Simulation summary

LAK on r²SCAN geometries gives an O atom (bonded to 4 In at 2.13 to 2.38 Å) in amorphous oxide with a metal composition of In:Ga:Zn = 10:1:1 (quenched structure 4, no defects) (remark: such values missed their lab check; a learned potential made the glass; the sign means little, as η is near 1) a C_Q(¹⁷O) of -2.85 MHz. ωB97M-V//ωB97X-D3(BJ) gives gaseous SbH2Ph (name: dihydrido(phenyl)antimony) (remark: not checked against measurements; the ion is at best metastable) an adiabatic electron affinity EA_ad of -0.38 eV and an E(neutral) − E(anion) at the anion's equilibrium geometry of 0.72 eV. optB88-vdW//rev-vdW-DF2 predicts that the reaction Al(N(CH3)2)I* → AlI* + N(CH3)2* on Al/Sc-terminated Al3Sc(111) (remark: the same calculation in rev-vdW-DF2 missed its lab check) has an activation barrier relative to the adsorbed reactant of 0.72 eV. ωB97M(2)//PBE0-D3(BJ) predicts that the gas-phase reaction Mo(NtBu)2(OiPr)2 → Mo(NtBu)2(OiPr) + OiPr (remark: not checked against measurements) has a bond dissociation enthalpy at 298 K of 396.9 kJ/mol. DFT (r2SCAN) predicts that wurtzite GaN with 8.33% Ca and 8.33% Zr on the cation sublattice ((0001) film, +2% biaxial strain, one Ga$_{40}$Ca$_{4}$Zr$_{4}$N$_{48}$ SQS) (remark: not checked against measurements) has a lattice constant a of 3.339 angstrom and a lattice parameter c of 5.163 angstrom. DFT (r2SCAN) gives monoclinic (P21/c) ZrO2 with Ti on 6.25% of the cation sites (clamped to the polar phase's (111) plane at -1% biaxial strain, in its own lowest orientation, one quasi-random Zr30Ti2O64 cell) (remark: not checked against measurements; the monoclinic phase is strongly distorted) an energy difference from the polar Pca2_1 film, E − E$_{film}$(Pca2_1) of -4.3 meV per formula unit. ωB97M-V//r²SCAN+rVV10 gives trimethylaluminium adsorbed on a full inhibitor layer of (dimethylamino)trimethylsilane (bound by SiMe3(NMe2) + H* → SiC3H9* + C2H7N; 2.8 per nm²) on amorphous SiO$_{2}$ film surface with an areal OH density of 4.1/nm² (slab cell with a surface area of 1.45 nm²) (remark: not checked against measurements; one patch of a glass that a learned potential made; the slab has a lower form) a molecular adsorption energy (negative if bound) of -0.62 eV. hybrid DFT (HSE06) predicts that an interstitial O$_{2}$ molecule in a-InGaZnO of composition In:Ga:Zn = 1:4:1 (at the edge of a void, where it stays an S = 1 O$_{2}$ molecule at net charge 0, one O with no metal neighbor and the other attached to In at 2.62 Å) (remark: a learned potential made the glass; not checked against measurements, and a related check on crystals missed; one site in one model) has a double acceptor level (−1/−2) below E$_{c}$ of 0.84 eV. HSE06 (partly with r²SCAN force constants) + T-matrix and Boltzmann transport gives H$_{i}$ in AlN (charge state -1, free-carrier scattering neglected, directionally averaged) (remark: the same calculation in r2SCAN missed its lab check on dopants that give free carriers; the defect's scattering is probably a little low) a lattice thermal conductivity at 300 K for a defect concentration of 1 × 10¹⁷ cm⁻³ of 340 W m-1 K-1, a lattice thermal conductivity at 300 K for a defect concentration of 1 × 10¹⁸ cm⁻³ of 339 W m-1 K-1, a lattice thermal conductivity (LTC) with 1 × 10^19 defects/cm^3 at T = 300 K of 328 W m-1 K-1, a lattice thermal conductivity κ$_{L}$ (300 K, 1e20 defects/cm³) of 262 W m-1 K-1 and a κ$_{ph}$ (T = 300 K, n$_{def}$ = 1 × 10²¹ cm⁻³) of 124 W m-1 K-1. r²SCAN+rVV10 gives the reaction Ru(acac)3 → Ru(acac)2* + acac* (Ru(acac)3 = tris(acetylacetonato)ruthenium) on amorphous TiO$_{2}$ film surface with an areal OH density of 4.1/nm² (slab cell with a surface area of 1.46 nm²) (remark: not checked against measurements; one patch of a glass that a learned potential made) a reaction energy from the separated reactants to the adsorbed products of -0.98 eV. DFT (r2SCAN) gives an O atom (bonded to 1 In and 3 Zn; 3.82 Å from the defect) at interstitial H (charge -1; as a hydroxyl; nearest metals Zn at 2.3 Å, Zn at 2.4 Å, Zn at 2.5 Å, Zn at 2.7 Å and Zn at 2.9 Å) in amorphous In-Zn oxide (In:Zn = 1:3) (remark: not checked against measurements; a learned potential made the glass; it may ionize in a larger cell; metals trap two of the electrons, and in HSE06 such forms are almost never as stable as charge +1; includes a lasting rearrangement of the glass; without the cell's charged background, about 0.2 eV higher per unit of positive charge; with the core hole its sign may differ) an initial-state O 1s core-level binding energy shift relative to the O average in the defect-free film of -0.26 eV and an initial-state O 1s core-level binding energy shift relative to the same atom in the defect-free structure of 0.12 eV. B2GP-PLYP-D3(BJ)//ωB97X-D3(BJ) gives the gas-phase dissociative electron attachment e⁻ + SnMeBr2 → SnMeBr⁻ + Br (remark: not checked against measurements) a thermochemical threshold at 0 K of 0.74 eV. r²SCAN+rVV10 gives a regular Si–O bond near the a-SiO$_{2}$/a-InGaZnO$_{4}$ interface (model 2) (2.1 Å into the amorphous SiO2 from interface 1, total charge 0, reaction: Si-O + HCl → Si-Cl + H-O) (remark: one path at one site in one model; may include a change elsewhere in the stack; not checked against measurements) an energy of the reaction-path starting point relative to the neutral site and HCl at infinite separation of 0.54 eV, a transition-state energy relative to the isolated neutral site and gas-phase HCl of 2.08 eV and an E$_{FS}$ − E(site⁰) − E(HCl, gas) of 1.83 eV. r²SCAN ΔSCF on r²SCAN+rVV10 geometries gives a C atom (bonded to H and 2 C, and to Ir of the surface; one of 2 alike) of intact adsorbed MgCp2 on adsorbate-free Ir(111) (adsorbate coverage of 0.98 per nm²) (remark: its lab check passed, but had no case like this; partly dissociated, with a bond stretched by over 18%) a C 1s binding energy (referenced to the Fermi level, calibrated to one measured line) of 283.94 eV. PBEsol (partly with r²SCAN force constants) + T-matrix and Boltzmann transport gives Na$_{Al}$ in sapphire (Al$_{2}$O$_{3}$) (charge state -2, free-carrier scattering neglected, directionally averaged) (remark: the same calculation in r2SCAN missed its lab check on dopants that give free carriers; the defect's scattering is probably a little low) a lattice thermal conductivity at 300 K for a defect concentration of 1 × 10¹⁷ cm⁻³ of 36.5 W m-1 K-1, a lattice thermal conductivity at 300 K for a defect concentration of 1 × 10¹⁸ cm⁻³ of 36.4 W m-1 K-1, a lattice thermal conductivity (LTC) with 1 × 10^19 defects/cm^3 at T = 300 K of 35.8 W m-1 K-1, a lattice thermal conductivity κ$_{L}$ (300 K, 1e20 defects/cm³) of 31.4 W m-1 K-1 and a κ$_{ph}$ (T = 300 K, n$_{def}$ = 1 × 10²¹ cm⁻³) of 19.5 W m-1 K-1. rev-vdW-DF2 gives RhI* → Rh* + I* dissociation on Si-terminated RhSi(011) (MnP type, axes b < a < c) (remark: this method puts whole depositions too far uphill) an energy change of the surface reaction, each species adsorbed on its own of 0.58 eV. DFT (r2SCAN) gives an isolated 0.67 nm thick (110) slab of Rh (Fm$\bar{3}$m) (5 monolayers, 300 K, transport along [1$\bar{1}$0], projected onto atomic spheres) (remark: magnetic here, unlike the bulk, perhaps spuriously; functionals differ widely on its moments) a layer-resolved ballistic conductance fraction (layer 1 from the top) of 19.8 %, a layer-resolved ballistic conductance fraction (layer 2 from the top) of 21.5 % and a layer-resolved ballistic conductance fraction (layer 3 from the top) of 17.5 %. DD-PBE0 on HSE06 geometries predicts that N$_{O}$ in zircon (ZrSiO$_{4}$) (charge 0, spin 1/2, about Cs symmetry, nucleus: Zr with 7 O at 2.12 to 2.30 Å and 1 N at 2.19 Å, 2.19 Å from the atom with the most spin) (remark: the isotropic part lacks core polarization) has a ⁹¹Zr anisotropic hyperfine coupling constant b (A∥ = a + 2b) of -1.03 MHz. ωB97X-D3(BJ) gives gaseous Ti(NMe2)4⁺ (doublet, cation of: tetrakis(dimethylamido)titanium (TDMAT)) a Hirshfeld partial charge on titanium of 0.52 e, a minimum Hirshfeld charge of any NMe2 ligand of 0.03 e, a highest net Hirshfeld charge of any dimethylamide ligand of 0.39 e, a Hirshfeld spin on Ti of -0.03, a minimum Hirshfeld-partitioned net spin population of an N(CH₃)₂ ligand of 0.02 and a max. Hirshfeld spin on one NMe2 ligand of 0.93. HSE06 on r²SCAN+rVV10 geometries gives Hf$_{0.5}$Zr$_{0.5}$O$_{2}$ (Pca2₁) doped with C at 12.5% of the cation sublattice (relaxed lattice parameters and positions (zero stress), one Hf$_{14}$Zr$_{14}$C$_{4}$O$_{64}$ SQS, no configurational averaging) (remark: not checked against measurements) a computed band-gap energy (counting any defect levels) of 4.87 eV. rev-vdW-DF2 gives the reaction AlH2(acac)* → AlH(acac)* + H* on Ru(0001) (acac: acetylacetonate) (remark: this method puts whole depositions too far uphill) an energy change of the surface reaction, each species adsorbed on its own of -0.02 eV. r²SCAN ΔSCF on r²SCAN+rVV10 geometries predicts that a surface Cu atom (bonded to H and 9 Cu; level with the adsorbate-free surface's top heavy atom; one of 2 alike) beside reacted H2 (split into 2 × H (on Cu)) on adsorbate-free Cu(111) (adsorbate coverage of 1.14 per nm²) (remark: other products may be lower) has a Cu 2p3/2 binding energy (referenced to the Fermi level, calibrated to one measured line) of 932.86 eV, a Cu 2p3/2 binding energy shift relative to the substrate peak of 0.06 eV, an initial-state component of the Cu 2p3/2 binding energy shift with respect to the substrate line of 0.08 eV and a Cu 2p3/2 final-state shift vs. the substrate line of -0.02 eV. r²SCAN+rVV10 predicts that a free-standing (111) film of 10 cation layers cut from polar orthorhombic (Pca21) ZrO2 (polar axis c, with 1 × (OH⁻ added on the positive face and H⁺ added on the negative face) per 46 Å² cell) (remark: not checked against measurements; sensitive to the arrangement of H; the k-mesh can miss a band edge) has an electron affinity of the P+ face measured from the bulk E$_{C}$ of 2.57 eV and an electron affinity (EA) based on the bulk conduction band edge, on the face with negative polarisation charge of 1.95 eV. DFT (r2SCAN) gives the 11 O atoms (those within 4 Å of the defect) at an O vacancy holding one H (charge +1; as H on metal; the missing O was bonded to 2 Ga and 1 Zn; nearest metals Zn at 1.9 Å, Ga at 1.9 Å, Ga at 1.9 Å, Ga at 3.2 Å and Ga at 3.4 Å) in amorphous oxide with a metal composition of In:Ga:Zn = 1:1:4 (remark: not checked against measurements; a learned potential made the glass; without the cell's charged background, about 0.2 eV higher per unit of positive charge) an average initial-state O 1s core-level binding energy shift relative to the same atoms in the defect-free structure of 0.24 eV.